Simulation summary

InGaB2N4 in I-42m, +1.6% uniaxial strain along [001] by PBEsol → total energy per atom referenced to zero strain 2.400 meV atom⁻¹, σ<sub>uniaxial</sub> (tensile > 0) 5.599 GPa
rubidium hexafluorotantalate in #225 by PET-MAD-S 1.6+D3(BJ) (machine-learned potential) → E<sub>f</sub> -3.50 eV/atom
rock-salt barium oxide by evGW0@r2SCAN → computed energy gap 3.29 eV; vs measured: band gap = 3.9 eV
B<sub>2</sub>CdGeO<sub>6</sub> in #148 by AM05 (remark: without LO-TO splitting) → highest phonon wavenumber at q = 0 (without LO–TO splitting) 1247 cm-1
CsCl-type HfRh by MACE-MPA-0 (machine-learned potential) (remark: without LO-TO splitting) → highest phonon wavenumber at q = 0 (without LO–TO splitting) 107 cm-1
Ca<sub>2</sub>Se<sub>3</sub>Sn in #164 by PBEsol → reciprocal of the direction-averaged inverse hole effective mass 0.329 m_0, arithmetic mean of the Voigt and Reuss shear moduli 31.66 GPa, Young's modulus (Voigt–Reuss–Hill average) 79.17 GPa, elastic stiffness constant C<sub>11</sub> 90.13 GPa, elastic stiffness constant C<sub>12</sub> 27.15 GPa
InLi<sub>3</sub> in #225, pressure: 3 GPa by r2SCAN → volume per atom 16.6 Å³/atom
O<sub>7</sub>Sc<sub>2</sub>Zr<sub>2</sub> in #227 by PBEsol → m<sub>e</sub>* 0.65 m_0
As<sub>2</sub>B<sub>4</sub>PSb in #25 by PBEsol (remark: doubtful) → ε(0) 10.7
SiCN2 in Pmn21, +2% biaxial strain in the (001) plane by PBEsol+D3(BJ) → mean electronic dielectric constant ε<sub>∞</sub> 5.600, polarization-averaged long-wavelength refractive index 2.366
Mg2SiSeS3 in P1 by HSE06 → E<sub>f</sub> -1.13 eV/atom
AlC<sub>2</sub>Mo<sub>2</sub>Ti in #194 by PET-MAD-S 1.6 (machine-learned potential) → lowest Γ-point phonon frequency excluding acoustic modes (imaginary reported as negative) 61.22 cm-1
AlSe<sub>3</sub>Y in #160 by HSE06+D3 → computed minimum direct band gap 2.816 eV
GaIn<sub>2</sub>N<sub>5</sub>Y<sub>2</sub> in #166 by HSE06 → volume per atom 12.6 Å³/atom
MoNi in #129 by PET-OMat-S (machine-learned potential) → volume per atom 13.4 Å³/atom
Ge<sub>2</sub>IrMg<sub>4</sub>Pd in #187 by PBEsol → K<sub>0</sub> 97 GPa
Al<sub>8</sub>HfTi<sub>3</sub> in #156 by PBEsol (remark: doubtful) → electron-phonon resistivity at 300 K 37.5 micro-ohm cm
LaRu2GeP in I4mm by HSE06 → elastic stiffness constant C<sub>33</sub> 159.5 GPa, elastic stiffness constant C<sub>44</sub> 90.84 GPa, ν<sub>H</sub> 0.221, polycrystalline P-wave velocity 5.561 km/s, S-wave velocity of the polycrystalline material 3.330 km/s, Θ<sub>D</sub> (elastic) 421.6 K
Mg<sub>2</sub>O<sub>4</sub>Pt in #74 by PBEsol (remark: without LO-TO splitting) → highest phonon wavenumber at q = 0 (without LO–TO splitting) 636 cm-1
NbPt2 in P6/mmm, at 12 GPa by PBEsol → density of states within about 0.2 eV of the Fermi energy 1.144 states/eV per atom, average band velocity magnitude at E<sub>F</sub> 4.392 10⁵ m/s
GeNbTi in #139 by PBEsol → direction-averaged ρλ 12.92 10⁻¹⁶ Ω m², in-plane ρ<sub>0</sub> × λ (⊥ c) 11.50 10⁻¹⁶ Ω m², c-axis resistivity–mean free path product 17.14 10⁻¹⁶ Ω m², relative energy vs. the P-62m polymorph 45.89 meV atom⁻¹, ν<sub>H</sub> 0.369
wurtzite MgSe in P63mc, +2% biaxial strain in the (0001) plane, other dimensions held by PBEsol+D3(BJ) → computed minimum direct band gap 2.409 eV; vs measured: unstrained MgSe (zinc blende, F-43m): band gap = 4.05 eV (300 K)
CuAu-ordered GaAlAs2 in P-4m2 by DD-r2SCANH → computed minimum direct band gap 1.968 eV
magnesium metasilicate post-perovskite by SCAN+rVV10 → E<sub>f</sub> -2.96 eV/atom; vs measured: MgSiO3 (enstatite (α1), Pbca): formation enthalpy = -3.213 eV/atom (298 K)